Q: What does r2SCAN meta-GGA give for Li₂AlO(BO₃) (P2₁/c)?
A: The m*_DOS (electrons) is 0.57 m₀, the effective density of states in the conduction band at 300 K is 1.1e+19 cm⁻³, the energy offset of the second conduction band from the first is 1.34 eV, the hole mass is 7.8 m₀, the hole DOS effective mass is 17 m₀ and the 300 K effective density of valence-band states NV is 1.7e+21 cm⁻³.

Q: What does r²SCAN+rVV10 give for Ba₄Ga₂Te₂S₅ (P4/mbm)?
A: The m*_DOS (electrons) is 0.91 m₀, the effective density of states in the conduction band at 300 K is 2.2e+19 cm⁻³, the energy offset of the second conduction band from the first is 0.01 eV, the hole mass is 0.80 m₀, the hole DOS effective mass is 2.5 m₀ and the 300 K effective density of valence-band states NV is 1e+20 cm⁻³.

Task: estimate the r²SCAN+U+rVV10 result for TlCdVBr₆ (C2).
Answer: m*_DOS (electrons) 4.7 m₀, effective density of states in the conduction band at 300 K 2.5e+20 cm⁻³, energy separation to the next conduction band of the same spin 1.15 eV, hole mass 2.1 m₀, hole DOS effective mass 3.5 m₀ and 300 K effective density of valence-band states NV 1.6e+20 cm⁻³

Task: estimate the r²SCAN+rVV10 result for C₄H₄CuIN₂S (P-1).
Answer: m*_DOS (electrons) 5.1 m₀, effective density of states in the conduction band at 300 K 2.9e+20 cm⁻³, energy offset of the second conduction band from the first 0.08 eV, hole mass 10 m₀, hole DOS effective mass 7.7 m₀ and 300 K effective density of valence-band states NV 5.3e+20 cm⁻³

Task: estimate the r²SCAN+rVV10 result for C₁₁H₁₆BNO₄ (P2₁).
Answer: m*_DOS (electrons) 3.3 m₀, effective density of states in the conduction band at 300 K 1.5e+20 cm⁻³, energy offset of the second conduction band from the first 0.07 eV, hole mass 5.0 m₀, hole DOS effective mass 6.3 m₀ and 300 K effective density of valence-band states NV 4e+20 cm⁻³

Q: What does r²SCAN+rVV10 give for Ga2SbAs (I-42d)?
A: The m*_DOS (electrons) is 0.042 m₀, the effective density of states in the conduction band at 300 K is 2.2e+17 cm⁻³, the energy offset of the second conduction band from the first is 0.62 eV, the hole mass is 0.32 m₀, the hole DOS effective mass is 0.61 m₀ and the 300 K effective density of valence-band states NV is 1.2e+19 cm⁻³.

Q: What does r2SCAN meta-GGA give for Sn₅O₂(PO₄)₂ (P-1)?
A: The m*_DOS (electrons) is 1.5 m₀, the effective density of states in the conduction band at 300 K is 4.6e+19 cm⁻³, the energy offset of the second conduction band from the first is 0.41 eV, the hole mass is 1.8 m₀, the hole DOS effective mass is 2.3 m₀ and the 300 K effective density of valence-band states NV is 8.8e+19 cm⁻³.

Q: What does r²SCAN+rVV10 give for C₆H₈ClN₃O₂ (P2₁/c)?
A: The m*_DOS (electrons) is 15 m₀, the effective density of states in the conduction band at 300 K is 1.4e+21 cm⁻³, the energy offset of the second conduction band from the first is 0.00 eV, the hole mass is 6.0 m₀, the hole DOS effective mass is 5.8 m₀ and the 300 K effective density of valence-band states NV is 3.5e+20 cm⁻³.